1. m-zirconium oxide, chlorine substituting for oxygen neighboring a fluorine interstitial (Cl$_\text{O}$–F$_\text{i}$), O site (3 × Zr, 2.05–2.16 Å), q = 0: r²SCAN (remark: such values missed their lab check, which had only other elements) initial-state Zr 3d binding-energy shift from the perfect crystal (one atom 2.1 Å from the defect's centre) 0.18 eV, initial-state Zr 3d binding-energy shift from the perfect crystal (one atom 2.3 Å from the defect's centre) 0.41 eV, initial-state Zr 3d binding-energy shift from the perfect crystal (one atom 2.5 Å from the defect's centre) 0.20 eV, initial-state Zr 3d binding-energy shift from the perfect crystal (one atom 3.6 Å from the defect's centre) 0.29 eV, initial-state Zr 3d binding-energy shift from the perfect crystal (one atom 3.7 Å from the defect's centre) 0.11 eV, initial-state Zr 3d binding-energy shift from the perfect crystal (one atom 4.1 Å from the defect's centre) 0.18 eV
2. HfZrO4 [Pc], F on O's site next to Mg on Hf's site, polar orthorhombic phase, Hf and Zr in alternate (001) planes, charge -1, on the O site with 2 Hf at 2.04 to 2.13 Å and 1 Zr at 2.17 Å: r²SCAN (remark: such values missed their lab check, which had only other elements) initial-state Zr 3d binding-energy shift from the perfect crystal (one atom 3.0 Å from the defect's centre) 0.04 eV, initial-state Zr 3d binding-energy shift from the perfect crystal (one atom 3.4 Å from the defect's centre) -0.32 eV